WC predicts that lead substituting for gallium (Pb(Ga)) in SC16 gallium arsenide (substitution level 1/16) (remark: doubtful: it includes the strain energy of another functional's geometry) has a substitutional energy of 1.2 eV.
HSE06 predicts that NaSO2Br (space group P2_1/m) has a computed band gap E_g of 2.6 eV.
rev-vdW-DF2 gives Mg3Ru2Ga3 (space group P-62m) a N(E) within ~0.4 eV of E_F of 0.487 states/eV per atom.
LDA predicts that InB3N4 (space group P3m1) has a computed ε(lowest unoccupied) − ε(highest occupied) of 0.000 eV.
r²SCAN predicts that the neutral sulfur vacancy (V(S)) (site 2 of 4) in Zn7S4Te3 (space group R3m) (42-atom supercell, elemental reference states) has an E_f of 4.2 eV.
PBEsol predicts that the Pd4TaMg3 (110) surface (space group P4/mmm) (d_slab = 10.3 Å) has a work function Φ of 4.1 eV.
r²SCAN predicts that the (100) surface of Ti2Ni (space group I4/mcm) (11.9 Å film) has a specific surface energy of 2.2 J/m2.
HSE06 gives the Al2CaTe4 (100) surface (space group P4/nbm) (d_slab = 8.0 Å) a specific surface energy of 0.1 J/m2.
HSE06+D3(BJ) predicts that Te substituting for Br in PdSe6Br2 (space group P-1) (1 in 6) (remark: doubtful: it includes the strain energy of another functional's geometry) has a substitutional energy of 1.3 eV.
r2SCAN+D3(BJ) predicts that Sn2Ge2S3Se5 (space group Pm) (remark: doubtful) has a directionally averaged hole effective mass (harmonic mean) of 0.472 m0.
PBEsol gives Mg substituting for Ag (site 3 of 4) in Pt3Ag2 (space group P1) (1 in 12) a substitutional energy of -2.1 eV.
rVV10 gives neutral selenium on the gallium site (Se(Ga)) (site 6 of 7) in AlGa7Te4Se4 (space group P3m1) (48-atom supercell, elemental reference states) an E_f of 2.0 eV.